DFT results

According to MACE-MPA-0 (machine-learned potential), Al$_5$P$_3$As$_2$ (space group R3m) (+2% uniaxial deformation along [0001]) has an energy relative to the unstrained structure of 3.758 meV atom⁻¹ and a uniaxial stress (tension positive) of 2.781 GPa.
According to r2SCAN, WPt$_3$ (space group I4/mmm) (under biaxial strain of -2.25% in the (001) plane, other dimensions fixed) (remark: without LO-TO splitting) has a highest phonon wavenumber at q = 0 (without LO–TO splitting) of 210 cm⁻¹.
According to PBEsol, SnSi$_2$O$_6$ (space group C222) (remark: doubtful: it includes the strain energy of another functional's geometry) has a formation energy per atom of -2.26 eV/atom.
At the Stillinger-Weber (force field) level, Hg$_3$Zn$_5$S$_8$ (space group P3m1) (under biaxial strain of +1% in the (0001) plane) shows an energy relative to the unstrained structure of 1.860 meV atom⁻¹ and an average in-plane stress (tensile positive) of 1.375 GPa.
At the PBE level, PbZnTe$_2$ (space group R$\bar{3}$m) shows a mean density of states in a window of roughly ±0.2 eV centred on E$_F$ of 0.180 states/eV per atom and a mean Fermi speed of 5.582 10⁵ m/s.
According to r2SCAN, Sc$_3$GaAlN$_5$ (space group I4mm) (under biaxial strain of -0.75% in the (001) plane) has a cell parameter a of 3.088 Å, a lattice parameter c of 21.96 Å, a theoretical density of 4.785 g/cm³, an average nearest-neighbor distance of 2.138 Å, a shortest Al–neighbor distance in the first coordination shell of 2.087 Å and a longest Al–neighbour distance in the first coordination sphere of 2.183 Å.
At the PET-OMAD-S (machine-learned potential) level, In$_3$GaN$_3$As (space group P3m1) (+4.5% [0001]/[11$\bar{2}$0] shear strain) shows an energy relative to the unstrained structure of 3.288 meV atom⁻¹ and a shear stress of 1.282 GPa.
At the PBEsol level, rhombohedral bismuth (under biaxial strain of -1.5% in the (0001) plane, other dimensions fixed) shows a softest optical mode frequency at q = 0 (negative if unstable) of 68.33 cm⁻¹.
At the PBE+D3(BJ) level, ZnSnO$_2$ (space group P4mm) shows a hole effective mass m$_h$* harmonically averaged over directions of 1.166 m_0.
At the PET-OMat-S (machine-learned potential) level, Ni$_3$O$_4$ (space group Fd$\bar{3}$m) (under biaxial strain of +2% in the (001) plane) (remark: without LO-TO splitting) shows a highest phonon wavenumber at q = 0 (without LO–TO splitting) of 565 cm⁻¹.
According to PBEsol, Bi$_2$RuAlO$_6$ (space group C2/m) has a V/N of 11.7 Å³ per atom.
At the r2SCAN level, WMo$_6$C$_7$ (space group P$\bar{6}$m2) (under biaxial strain of +0.8% in the (11$\bar{2}$0) plane) shows a cell parameter a of 2.929 Å, a lattice parameter c of 19.93 Å, a theoretical density of 9.523 g/cm³, an average nearest-neighbor distance of 2.203 Å, a shortest C–neighbor distance in the first coordination shell of 2.202 Å and a longest C–neighbour distance in the first coordination sphere of 2.215 Å.
According to r2SCAN, CaMgNH (space group I41md) has a V/N of 13.4 Å³ per atom.
According to PBEsol, GeSiO$_4$ (space group C222$_1$) (under biaxial strain of -1% in the (010) plane) has a cell parameter a of 6.994 Å, a b of 7.089 Å, a lattice parameter c of 6.937 Å, a theoretical density of 3.180 g/cm³, an average nearest-neighbor distance of 1.648 Å and a shortest Si–neighbor distance in the first coordination shell of 1.628 Å.
According to MACE-MPA-0 (machine-learned potential), HfZr$_2$TiSi$_8$ (space group Amm2) has a bulk modulus B$_0$ of 143 GPa.
According to rev-vdW-DF2, MoReS$_4$ (space group P$\bar{6}$m2) has a mean density of states in a window of roughly ±0.2 eV centred on E$_F$ of 0.591 states/eV per atom, a spin polarization ratio near the Fermi energy of 8.91 % and a maximum local spin moment of 0.239 μB.